DFT results

crystal, space group, theory, DOS near E_F (about ±0.2 eV) [states/eV per atom], mean magnitude of the group velocity on the Fermi surface [10⁵ m/s]
ScNbCS, "R3m, No. 160", WC, 0.306, 3.096